First-principles data

## a-B-H-Si-N (34 at.% H, 15 at.% Si and 5 at.% N, balance B, density 1.673 g/cm³)
r²SCAN+rVV10 results
remark: a learned potential made the glass
Young's modulus: 69.2 GPa
mean coordination: 5.26
mean bond length: 1.845 Å
formation energy: -0.0244 eV/atom
pressure: 0.72 GPa

## a-HfLaOxNy (Hf:La = 65:35, O:N = 94:6)
r²SCAN+rVV10 results
remark: a learned potential made the glass
density: 8.119 g/cm³
Young's modulus: 111 GPa
mean coordination of the cations: 6.40
mean bond length: 2.259 Å
formation energy: -3.62 eV/atom

## amorphous Co58B28W9Ta5
r2SCAN results
remark: a learned potential made the glass
density: 10.40 g/cm³
mean coordination: 11.8
mean bond length: 2.416 Å
formation energy: -0.00305 eV/atom

## a-Ge₀.₁₈Sb₀.₁₉Te₀.₆₃
r²SCAN with HSE06's shift results
remark: a learned potential made the glass
refractive index at 1550 nm: 4.773

## amorphous La41Al28Hf17Si14 oxide
r²SCAN+rVV10 results
remark: a learned potential made the glass
density: 5.641 g/cm³
Young's modulus: 102 GPa
mean coordination of the cations: 5.74
mean bond length: 2.203 Å
formation energy: -3.54 eV/atom

## a-B₀.₄₄Zn₀.₃₉P₀.₁₇O₁.₄₇₅
r2SCAN results
remark: a learned potential made the glass
static dielectric constant: 7.26

## a-Hf₀.₅₅Si₀.₃₄Al₀.₁₁O₁.₉₄₅
r²SCAN with HSE06's shift results
remark: a learned potential made the glass
theoretical Tauc gap: 5.91 eV
refractive index at 633 nm: 1.832

## amorphous B49H30N21 at 2.272 g/cm³
r²SCAN with HSE06's shift results
remark: a learned potential made the glass; this method failed a lab check: refractive index
refractive index at 633 nm: 2.610

## a-Zr–Ni–N (50 at.% Zr, 20 at.% Ni and 30 at.% N)
r2SCAN results
remark: a learned potential made the glass
density: 6.925 g/cm³
mean coordination: 10.0
mean bond length: 2.741 Å
formation energy: -1.06 eV/atom

## a-Ti₀.₈₃Ta₀.₁₇O₂.₀₈₅
r²SCAN with HSE06's shift results
remark: a learned potential made the glass
theoretical Tauc gap: 3.98 eV
refractive index at 633 nm: 2.405

## a-Si₀.₅Ti₀.₂₅Zn₀.₂₅O₁.₇₅
r²SCAN+rVV10 results
remark: a learned potential made the glass
density: 3.131 g/cm³
Young's modulus: 73.1 GPa
mean coordination of the cations: 4.25
mean bond length: 1.778 Å
formation energy: -2.78 eV/atom

## a-As₀.₀₅Te₀.₄₃S₀.₅₂
r²SCAN with HSE06's shift results
remark: a learned potential made the glass
refractive index at 1550 nm: 3.787

## a-Ag₀.₂Si₀.₂₂Te₀.₅₈
r²SCAN with HSE06's shift results
remark: a learned potential made the glass
refractive index at 1550 nm: 4.099

## a-HfAlLaZrOxNy (Hf:Al:La:Zr = 46:26:15:13, O:N = 66:34)
r2SCAN results
remark: a learned potential made the glass
static dielectric constant: 19.6

## amorphous In82Zn11Ge7 oxide
r2SCAN results
remark: a learned potential made the glass
static dielectric constant: 15.7

## a-Zr₀.₃₅Te₀.₆₅O₂
r²SCAN with HSE06's shift results
remark: a learned potential made the glass
theoretical Tauc gap: 3.92 eV
refractive index at 633 nm: 2.134